crystal  case  theory  remark  result
N substituting for O, with H added, near the a-SiO2/a-InGaZnO4 interface  1.3 Å into the a-InGaZnO4 from interface 1  r2SCAN  one site in one model; includes a wider rearrangement of the stack; an unsure charge correction; the passivant doesn't stay bonded at the defect; not checked against measurements  binding energy (positive if bound) relative to a free H atom (charge +5 before and after) 3.30 eV; binding energy (positive if bound) relative to a free H atom (charge +4 before and after) 3.36 eV; binding energy (positive if bound) relative to a free H atom (Fermi level at the VBM of amorphous InGaZnO4) 4.86 eV; binding energy (positive if bound) relative to a free H atom (Fermi level at mid-gap of amorphous InGaZnO4) 4.10 eV
bond cleavage in HCOOH* yielding HCOO* and H* on the (110) facet of Mo after preadsorption of 2.3 C5H4Et per nm²  cell cross-section 1.75 nm^2  RPBE//rev-vdW-DF2  any barrier to entering the layer is left out  energy of the transition state relative to the gas-phase reactant 0.01 eV
HfS2 (P-3m1) with Ta on 4.17% of the Hf sites (6.2×10²⁰ cm⁻³)  bulk layered crystal, periodic array of neutral dopants, at the undoped r2SCAN+rVV10 lattice, site symmetry -3m, no spin-orbit coupling  TASK on r2SCAN+rVV10 geometries  not checked against measurements; another form is close in energy, and other methods may prefer it  shift of the valence band edge on doping (aligned at the host's cores) -0.004 eV; spectral weight kept by the valence band edge 100 %; share of the valence band edge on Ta 0.1 %; spin splitting of the valence band edge (minority minus majority) 0.001 eV; shift of the conduction band edge on doping (aligned at the host's cores) -0.053 eV; spectral weight kept by the conduction band edge 64 %
Ru(0001) with hcp-site O at one-quarter-monolayer coverage in a (2×2) arrangement  band of the symmetric C-H stretch of CH3 bonded to In (2 modes per cell) at the reacting site after the step InMe3 → InMe2* + Me*, supercell cross-section 1.0 nm²  PBEsol  such values missed their lab check in r2SCAN+rVV10; another conformer than in r2SCAN+rVV10; the product may have lower forms  harmonic wavenumber (intensity-weighted mean) 2948 cm-1